First-principles data

| formula | space group | theory | mass density [g/cm^3] | formation energy ΔEcp relative to the most competing phases [meV per atom] | cohesive energy Ec [eV/atom] | electronic density of states at the Fermi level N(EF) [per eV per atom] |
|---|---|---|---|---|---|---|
| Li2CeCu2Si2 | R-3m | r2SCAN+rVV10 | 4.94 | 25 | 4.05 | 0.54 |